DFT results

With r²SCAN+U+rVV10, we obtain for Cl4 Cr1 Cs2 in Cmce, orthorhombic a Curie temperature of 115 K, a magnetic transition temperature from mean-field theory (MFT) of 273 K, a θCW of 273 K and an energy width of the spin-wave spectrum of 71 meV. Experiment gives Cl4 Cr1 Cs2 (K2NiF4 type, I4/mmm) a Curie temperature of 58 K (approximate).

Calculations on Ga1 Mg12 Pd6 in R-3, rhombohedral with DFT (r2SCAN) yield a width of the photon-energy range with hyperbolic dispersion of 0.00 eV and a ⟨ε2^inter⟩ (800–2500 nm) of 48.

Calculations on Ni1 Pd1 Pt1 Zn1 in I-4m2, tetragonal with DFT (r2SCAN) yield a volume-specific absorption cross-section σ_abs/V of a small sphere in H₂O (400–700 nm) of 14 μm²/μm³ and a volume-specific absorption cross-section σ_abs/V of a small sphere in H₂O (700–1350 nm) of 4.9 μm²/μm³.

Calculations on Ti3Rh2Zn in P-3m1 with DFT (r2SCAN) yield a Re(ε) at 633 nm of -3.1 and an Im(ε) at 633 nm of 18.

With r²SCAN+rVV10, we obtain for As2 Cu1 Se1 in P3m1, trigonal a width of the photon-energy range with hyperbolic dispersion of 0.00 eV and a ⟨ε2^inter⟩ (800–2500 nm) of 12.

Calculations on Ag1 Au1 Ca1 La1 in F-43m, cubic with DFT (r2SCAN) yield an imaginary part of the interband dielectric function at 0.5 eV of 58, an imaginary part of the interband dielectric function at 0.75 eV of 43, an imaginary part of the interband dielectric function at 1 eV of 19, an imaginary part of the interband dielectric function at 1.25 eV of 11, an imaginary part of the interband dielectric function at 1.5 eV of 10 and an imaginary part of the interband dielectric function at 2 eV of 11.

Calculations on Gd1 In1 Pt2 in P6₃/mmc, hexagonal with DFT (r2SCAN) yield an imaginary part of the interband dielectric function at 0.5 eV of 84, an imaginary part of the interband dielectric function at 0.75 eV of 48, an imaginary part of the interband dielectric function at 1 eV of 28, an imaginary part of the interband dielectric function at 1.25 eV of 23, an imaginary part of the interband dielectric function at 1.5 eV of 17 and an imaginary part of the interband dielectric function at 2 eV of 11.

With DFT (r2SCAN), we obtain for the Mössbauer hyperfine parameters of 119Sn in Co1 Ir1 Mn1 Sn1 in F-43m, cubic a Sn IS vs. CaSnO₃ or SnO₂ of 1.12 mm/s and a nuclear quadrupole splitting of Sn of 0.00 mm/s.

Calculations on Mg2Pt3In in Cmmm with DFT (r2SCAN) yield an elastic stiffness constant C11 of 225 GPa, an elastic stiffness constant C12 of 113 GPa, an elastic stiffness constant C13 of 117 GPa, an elastic stiffness constant C22 of 222 GPa, an elastic stiffness constant C23 of 116 GPa and an elastic stiffness constant C33 of 215 GPa.

With r²SCAN+rVV10, we obtain for C₁₁H₄Cl₂F₃N₅O₃S₄ in P-1, triclinic a number of 2p electrons per carbon atom in filled states of 2.3, a mean energy of the filled carbon 2p states measured from the valence band edge of -6.59 eV, a number of 1s electrons per hydrogen atom in filled states of 0.6, a mean energy of the filled hydrogen 1s states measured from the valence band edge of -6.08 eV, a number of 2p electrons per oxygen atom in filled states of 4.9 and a mean energy of the filled oxygen 2p states measured from the valence band edge of -3.59 eV.

Calculations on Ca1 Ir4 Sb12 in Im-3, cubic with DFT (r2SCAN) yield an elastic shear modulus of 56.8 GPa, an E of 144 GPa, a Poisson ratio (ν) of 0.26, a density of 9.07 g/cc, a bulk modulus of elasticity of 102 GPa and an A^U of 0.31.

With r²SCAN+rVV10 shifted to the HSE06 gap, we obtain for C₄H₆N₈O₄ in Fdd2, orthorhombic a na(589 nm) of 1.83, a refractive index n along [010] at λ = 589 nm of 1.97 and a refractive index n in the crystallographic c direction at λ = 589 nm of 1.70.

With DFT (r2SCAN), we obtain for Ca1 Pd8 Pt4 in I4/mmm, tetragonal an electric field gradient Vzz at Ca of 0.26 ×10²¹ V/m², an asymmetry parameter of the electric field gradient at Ca of 0.00, a Ca quadrupolar coupling constant CQ (absolute value) of 0.253 MHz and a highest Ca NQR frequency of 0.054 MHz.

With r²SCAN+rVV10, we obtain for Rb3 S2 Te1 in P-62m, hexagonal a number of 3p electrons per sulfur atom in filled states of 4.8 and a mean energy of the filled sulfur 3p states measured from the valence band edge of -2.14 eV.

Calculations on Sm3Co6Sn5 in Immm with DFT (r2SCAN) yield a ΔHf of -0.34 eV per atom.

Calculations on Sc4PSe3 in I4/mmm with DFT (r2SCAN) yield an electric field gradient Vzz at P of -2.52 ×10²¹ V/m² and an asymmetry parameter of the electric field gradient at P of 0.00.

With DFT (r2SCAN), we obtain for Ce4 S12 Si3 in R3c, rhombohedral a density of 3.97 g/cc. Experiment gives it a density of 4.028 g/cm³ (trigonal, X-ray density).

With DFT (r2SCAN), we obtain for B5 La2 in C2/c, monoclinic (remark: metallic, and in good metals electrons carry most of the heat) a ratio of bulk modulus to shear modulus of 1.78, a compressional wave velocity of 5.77 km/s, a vt of 3.27 km/s, an average sound velocity of 3.63 km/s, a characteristic Debye temperature Θ of 445 K and a lower limit of lattice thermal conductivity of 1.2 W/(m·K).

With DFT (r2SCAN), we obtain for In1 Pd2 Sn1 in Imma, orthorhombic a Fermi-level DOS including spin-orbit effects of 0.28 per eV per atom.

Calculations on CaCu2S2 in Pnma with DFT (r2SCAN) yield an average partial charge on calcium by Bader partitioning of 1.51 e, an average partial charge on copper by Bader partitioning of 0.40 e and an average partial charge on sulfur by Bader partitioning of -1.16 e.

Calculations on C₁₂H₂₂ClNO₄ in P2₁, monoclinic with r²SCAN+rVV10 yield an electron density-of-states effective mass of 15 m_e, a Nc at 300 K of 1.5e+21 cm^-3, a splitting between the lowest and second-lowest conduction bands of 0.00 eV, an effective mass (holes) of 18 m_e, a valence-band density-of-states effective mass of 11 m_e and a VB effective density of states at 300 K of 8.8e+20 cm^-3.

With DFT (r2SCAN), we obtain for H4 O5 Rb1 Sb1 in P-1, triclinic an energy spacing of the two uppermost valence bands of 0.00 eV.

With hybrid DFT (HSE06), we obtain for B22 H2 Li2 O43 Sr8 in P-1, triclinic a calculated electronic band gap of 6.10 eV.

With DFT (r2SCAN), we obtain for Hf1 Ni3 Zn9 in C2/m, monoclinic an unscreened Drude plasma frequency ħω_p of 3.82 eV, a lowest unscreened intraband plasma energy over electric-field directions of 3.50 eV, a ħω of the lowest plasmon of 13.47 eV, a plasmonic quality factor −ε1/ε2 at 633 nm of 0.28, a total solar absorptance of an opaque surface of 35 % and a light transmittance τv of a 10 nm layer of 27 %.